{"formula": "Co2PdGeSi2", "sg": "P4/mmm", "xc": "MACE-MPA-0 (machine-learned potential)", "remark": "doubtful: it relaxed to a cell whose proportions differ from the given one's by over 8%; without LO-TO splitting", "highest zone-center phonon [cm⁻¹]": 302}
{"formula": "BaCo6As2", "sg": "P4/mmm", "case": "biaxially strained by +1.6% in the (001) plane", "xc": "GGA-PBEsol", "density of states within about 0.2 eV of the Fermi level [states/eV per atom]": 1.078, "spin polarisation near the Fermi level [%]": -30.81, "largest spin moment on one atom [μB]": 1.762, "mean in-plane stress, positive in tension [GPa]": 1.093}
{"formula": "Pt6Ag2Zn", "sg": "Fmmm", "xc": "r2SCAN meta-GGA", "volume [Å³ per atom]": 15.4}
{"formula": "Fe3Ga", "sg": "Pm-3n", "xc": "r²SCAN+rVV10", "density of states within about 0.2 eV of the Fermi level [states/eV per atom]": 0.506, "spin polarisation near the Fermi level [%]": -22.02, "largest spin moment on one atom [μB]": 2.636, "observed": "Fe3Ga (Fm-3m): ordered moment 1.5 μB (for Fe, 298 K, site A)"}